First-principles data

When Mn5Fe2Ni7 in P4/mmm (+2.4% (001) biaxial strain) is calculated with PBEsol+DMFT, the maximum long-time d-shell magnetic moment in the paramagnetic phase is 3.587 μB and the largest instantaneous d-shell magnetic moment is 3.731 μB.

When ordered W0.5Mo0.5Pd2 in P4/mmm (+3% shear deformation between [001] and [110]) is calculated with DFT-r2SCAN, the average nearest-neighbor distance is 2.716 angstrom, the distance from molybdenum to the closest atom in its first coordination shell is 2.714 angstrom and the longest Mo bond length in the first coordination shell is 2.770 angstrom.

We ran DFT (LDA) on Pd3Au3In2 in Pmmm and found that its power reflection coefficient at 589 nm is 58.97 %, its n at 589 nm is 2.542, its imaginary refractive index (589 nm) is 3.498, its n at 193 nm is 1.485 and its imaginary refractive index (193 nm) is 1.794.

We ran DFT-r2SCAN on LaZn4Ga2 in Cmmm (at 5 GPa) and found that its lattice constant a is 4.161 angstrom, its lattice constant b is 13.86 angstrom, its unit-cell edge length c is 4.132 angstrom, its ρ is 7.524 g/cc and its average nearest-neighbor distance is 2.591 angstrom.

We ran DFT-PBEsol on RuNi2Cu3 in Pm (+2% (010) biaxial strain) and found that its volume is 11.7 Å3/atom.

When Ca2Ti2As2OCl2 in I4/mmm (+0.75% (001) biaxial strain) is calculated with DFT-HSE06, the theoretical energy gap is 0.00 eV.

When dichromium boride (Cr2B) in I4/mcm (+2% equibiaxial strain in (001), other strain components zero) is calculated with r2SCAN+rVV10, the density of electronic states g(E) within roughly 0.2 eV on either side of the Fermi level is 0.800 states/eV per atom, the ΔE vs. the undeformed cell is 16.37 meV per atom and the average in-plane stress (tensile positive) is 13.41 GPa.

When Ca3HfTiMnO9 in P3m1 is calculated with DFT-PBEsol, the volume is 11.6 Å3/atom.

When UNi4In in F-43m (under uniaxial strain of +1.5% in the [110] direction) is calculated with DFT-HSE06, the density of electronic states g(E) within roughly 0.2 eV on either side of the Fermi level is 0.487 states/eV per atom, the DOS spin polarization near EF is -10.73 % and the maximum local spin moment is 1.655 μB.

We ran DFT-HSE06 on MgLa2ZrO6 in R-3 (+1% (0001) biaxial strain) and found that its lattice strain perpendicular to the (0001) planes is -0.616 %.

We ran SevenNet-l3i5 (machine-learned potential) on HfTa2SiC4 in R3m and found that its Hill shear modulus is 65.26 GPa, its E_VRH is 180.4 GPa, its elastic constant C11 is 392.1 GPa, its elastic constant C12 is 229.5 GPa, its elastic constant C13 is 165.3 GPa and its elastic constant C33 is 393.9 GPa.

We ran PET-OMat-S (machine-learned potential) on ordered Pb2HgSe2.5Te0.5 in P-3m1 and found that its lowest Γ-point phonon frequency excluding acoustic modes (imaginary reported as negative) is -47.32 cm^-1.

We ran B1WC on SrMg2Bi2O8 in R-3 and found that its theoretical minimum direct band gap is 2.357 eV.

We ran DFT-HSE06 on half-Heusler UPtSn and found that its formation energy per atom is -0.86 eV per atom.

When ordered HgS0.75Te0.25 in Pm is calculated with DFT (LDA) (remark: doubtful: it includes the strain energy of another functional's geometry), the formation energy per atom is -0.22 eV per atom.

When CrNb4 in I4/m (on the lattice of TaNb4) is calculated with DFT-r2SCAN, the density of electronic states g(E) within roughly 0.2 eV on either side of the Fermi level is 1.348 states/eV per atom.

We ran DFT-PBEsol on Sc4PdCo3 in R-3m and found that its volume is 15.3 Å3/atom.

When Mn5Pt in Cmmm (+1.12% shear deformation between [001] and [100]) is calculated with DFT-PBEsol, the density of electronic states g(E) within roughly 0.4 eV on either side of the Fermi level is 1.000 states/eV per atom, the ΔE vs. the undeformed cell is 1.035 meV per atom and the shear component of the stress tensor is 2.526 GPa.

When ordered GeS0.5Te0.5 in R3m is calculated with DFT-r2SCAN (remark: doubtful: it relaxed to a cell whose proportions differ from the given one's by over 8%), the volume is 24.4 Å3/atom.

We ran rVV10 on C4H4N8O2 in P21/c and found that its theoretical energy gap is 2.03 eV.

When Ru2NiAl3 in P4/mmm (-1.6% uniaxial strain along [001]) is calculated with MS-B86bl, the volume is 12.8 Å3/atom.

When α-tetrathiafulvalene (C6H4S4) in P21/c (+1.5% biaxial strain in the (001) plane, other dimensions held) is calculated with PET-OMAD-S+D3(BJ) (machine-learned potential), the ΔE vs. the undeformed cell is 0.575 meV per atom and the average in-plane stress (tensile positive) is 0.439 GPa.

When MgPb3Sn2Se6 in P3m1 is calculated with vdW-DF2, the theoretical energy gap is 0.38 eV.

When In5GeS4 in I4/m is calculated with DFT-PBEsol, the power reflection coefficient at 589 nm is 43.61 %, the n at 589 nm is 2.864, the imaginary refractive index (589 nm) is 2.320, the n at 193 nm is 1.122 and the imaginary refractive index (193 nm) is 2.007.